Calculations on conversion of the ring species cyclo[C(CHCH)CHCHCHCH]* to cyclo[C(CCH)CHCHCHCH]* with release of H* onto Mo(110) with optB88-vdW//rev-vdW-DF2 (remark: not checked against measurements) yield a ΔEr (each adsorbed species calculated separately) of -0.35 eV. With rev-vdW-DF2//r2SCAN+rVV10, we obtain for the reaction [C4H9S]* + AlMe3 → Me* + [C4H9S]AlMe2 (AlMe3 = trimethylaluminium) at a full inhibitor layer of butanethiol (bound by BuSH → C4H9S* + ½ H2; 5.7 per nm²) on bare Ru(0001) (1.57 nm² cell) (remark: not checked against measurements) an E(adsorbed products) − E(separated reactants) of 1.27 eV and an overall reaction energy, separated reactants to separated products of 2.01 eV.